Co3As2O6 (I-43m), gap: HSE06, wavelength: 589, thickness: 500 / r²SCAN+U with independent particles and HSE06's gap, where absorption reaches 1 per μm / optical absorption edge taken at α = 1 μm⁻¹ 3.86 eV
BiCdS2Cl (Pnma), gap: own, wavelength: 494, thickness: 500 / r²SCAN+rVV10 with independent particles and r²SCAN+rVV10's gap, where absorption reaches 1 per μm / optical absorption edge taken at α = 1 μm⁻¹ 2.61 eV
monoclinic CuPSe4 (No. 15), gap: HSE06, wavelength: 589, thickness: 500 / r²SCAN with independent particles and HSE06's gap, where absorption reaches 1 per μm (remark: by direct transitions alone, 0.08 eV above the indirect gap) / optical absorption edge taken at α = 1 μm⁻¹ 1.47 eV
tetragonal KMgSb (No. 129), gap: HSE06, wavelength: 589, thickness: 500 / r²SCAN with independent particles and HSE06's gap, where absorption reaches 1 per μm / optical absorption edge taken at α = 1 μm⁻¹ 2.10 eV
rhombohedral GeSiP2 (No. 160), gap: HSE06, wavelength: 589, thickness: 500 / r²SCAN with independent particles and HSE06's gap, where absorption reaches 1 per μm (remark: by direct transitions alone, 1.55 eV above the indirect gap) / optical absorption edge taken at α = 1 μm⁻¹ 2.67 eV
triclinic Cr3TiO6 (No. 1), gap: HSE06, wavelength: 589, thickness: 500 / r²SCAN+U with independent particles and HSE06's gap, where absorption reaches 1 per μm (remark: by direct transitions alone, 0.12 eV above the indirect gap) / optical absorption edge taken at α = 1 μm⁻¹ 2.06 eV
Ni3TeO6 (R-3), gap: HSE06, wavelength: 589, thickness: 500 / r²SCAN+U with independent particles and HSE06's gap, where absorption reaches 1 per μm (remark: by direct transitions alone, 0.74 eV above the indirect gap) / optical absorption edge taken at α = 1 μm⁻¹ 4.32 eV
MnMo2O4 (R-3m), gap: HSE06, wavelength: 589, thickness: 500 / r²SCAN+U with independent particles and HSE06's gap, where absorption reaches 1 per μm (remark: by direct transitions alone, 0.55 eV above the indirect gap) / optical absorption edge taken at α = 1 μm⁻¹ 3.15 eV
monoclinic Ca4BiBr5 (No. 12), gap: HSE06, wavelength: 589, thickness: 500 / r²SCAN+rVV10 with independent particles and HSE06's gap, where absorption reaches 1 per μm (remark: by direct transitions alone, 0.05 eV above the indirect gap) / optical absorption edge taken at α = 1 μm⁻¹ 1.84 eV
Ag4(AsO4)Cl (P21), gap: HSE06, wavelength: 589, thickness: 500 / r²SCAN+rVV10 with independent particles and HSE06's gap, where absorption reaches 1 per μm (remark: by direct transitions alone, 0.32 eV above the indirect gap) / optical absorption edge taken at α = 1 μm⁻¹ 1.99 eV
tetragonal PbICl (No. 129), gap: HSE06, wavelength: 589, thickness: 500 / r²SCAN+rVV10 with independent particles and HSE06's gap, where absorption reaches 1 per μm (remark: by direct transitions alone, 0.10 eV above the indirect gap) / optical absorption edge taken at α = 1 μm⁻¹ 3.58 eV
vacancy-ordered double perovskite Rb2SnCl6 (Fm-3m), gap: HSE06, wavelength: 589, thickness: 500 / r²SCAN with independent particles and HSE06's gap, where absorption reaches 1 per μm (remark: 0.49 eV above the gap) / optical absorption edge taken at α = 1 μm⁻¹ 4.37 eV
trigonal CsAu3S2 (No. 164), gap: HSE06, wavelength: 1550, thickness: 500 / r²SCAN+rVV10 with independent particles and HSE06's gap, where absorption reaches 1 per μm (remark: by direct transitions alone, 0.09 eV above the indirect gap) / optical absorption edge taken at α = 1 μm⁻¹ 2.71 eV
tetragonal Zr2FeNiSb2 (No. 122), gap: HSE06, wavelength: 589, thickness: 500 / r²SCAN+rVV10 with independent particles and HSE06's gap, where absorption reaches 1 per μm (remark: by direct transitions alone, 0.77 eV above the indirect gap) / optical absorption edge taken at α = 1 μm⁻¹ 1.72 eV
orthorhombic LiAuS (No. 67), gap: HSE06, wavelength: 589, thickness: 500 / r²SCAN+rVV10 with independent particles and HSE06's gap, where absorption reaches 1 per μm (remark: by direct transitions alone, 0.80 eV above the indirect gap) / optical absorption edge taken at α = 1 μm⁻¹ 2.83 eV
NaScP2Se6 (P-31c), gap: G0W0, wavelength: 365, thickness: 500 / r²SCAN with independent particles and G0W0's gap, where absorption reaches 1 per μm / optical absorption edge taken at α = 1 μm⁻¹ 3.61 eV